Calculated properties

crystal; case; method; remark; ΔBE(Ru 3d5/2) vs. the substrate peak [eV]; Ru 3d5/2 initial-state shift vs. the substrate line [eV]; screening component of the substrate-referenced ruthenium 3d5/2 binding-energy shift [eV]
clean RuAl(110) surface; "surface Ru atom (bonded to 6 Al and 4 Ru, and to N of the adsorbate; 0.2 Å above the adsorbate-free surface's top heavy atom; one of 2 alike) beside intact adsorbed Zr(NMe2)4, coverage 1.00 per nm²"; r2SCAN ΔSCF on r2SCAN+rVV10 geometries; its lab check passed, but had no case like this; 0.33; 0.39; -0.06